Computed values

SCAN predicts that GePd2Pt2Si3 in Pm (-3% (001) biaxial strain) has a density of states within about 0.2 eV of the Fermi level of 0.266 states/eV per atom.
PBEsol gives Co3In2Ni in Amm2 a density of states within about 0.2 eV of the Fermi level of 1.355 states/eV per atom, a spin polarisation near the Fermi level of -65.86 % and a largest spin moment on one atom of 1.452 μB.